Calculated properties

| Compound | System | Functional | Remark | log10 k_fwd (k_fwd in s⁻¹, adsorbed reactant) at 250 °C |
|---|---|---|---|---|
| amorphous Si3N4 surface with 4.3 NH2 nm⁻² and 4.3 NH nm⁻² | reaction N-H* + MoOF4 → N-MoF4(OH)*, lateral cell area 1.16 nm², under 10 Pa of gas | transition-state theory on rev-vdW-DF2//r2SCAN+rVV10 | this method missed its lab check on sticking probabilities; a higher saddle may lie on the way; an electron probably moves on adsorption; its edge-sharing tetrahedra may be unusually reactive; one patch of a glass that a learned potential made; the saddle may be that of another motion; the slab has a lower form; with estimated vibrations | 0.9 |
| dehydrated amorphous SiO2 with 1.4 free OH groups per nm² and strained, exposed Si atoms | reaction O-H* + SiHCl3 → O-SiHCl2* + HCl, lateral cell area 1.45 nm², under 10 Pa of gas | transition-state theory on ωB97M-V//r2SCAN+rVV10 | r2SCAN+rVV10 missed its lab check on sticking probabilities; a higher saddle may lie on the way; one patch of a glass that a learned potential made; the slab has a lower form; with estimated vibrations | 2.3 |
| bare Ru(0001) surface | reaction [C2H5O]* + Hf(MeCp)2Me(OMe) → Me* + [C2H5O]Hf(MeCp)2(OMe) (Hf(MeCp)2Me(OMe) = methoxo(methyl)bis(methylcyclopentadienyl)hafnium) at a full inhibitor layer of ethanol (bound by EtOH → C2H5O* + ½ H2; 5.7 per nm²), less one molecule per cell,, lateral cell area 1.57 nm², under 10 Pa of gas | transition-state theory on optB88-vdW//r2SCAN+rVV10 | not checked against measurements; an unconfirmed saddle; with estimated vibrations | -2.6 |
| a-HfO2 slab with 6.7 surface OH per nm² | reaction tBuCOOH → O2CtBu* + H* (by O-H scission; tBuCOOH = pivalic acid), lateral cell area 1.19 nm², under 10 Pa of gas | transition-state theory on optB88-vdW//r2SCAN+rVV10 | r2SCAN+rVV10 missed its lab check on sticking probabilities; a lower path may exist; an unconfirmed saddle; one patch of a glass that a learned potential made; other bonds change too; with estimated vibrations | 11.0 |
| bare W(110) | reaction Hf(NMe2)4 → Hf(NMe2)3* + NMe2* (Hf(NMe2)4 = tetrakis(dimethylamido)hafnium) at a full inhibitor layer of hexanethiol (bound by HexSH → C6H13S* + ½ H2; 6.1 per nm²), 1.48 nm² cell, gas at 10 Pa | transition-state theory on optB88-vdW//r2SCAN+rVV10 | not checked against measurements; from a constrained structure, not a true saddle; the inhibitors move aside, over an unknown barrier; with estimated vibrations | -118.0 |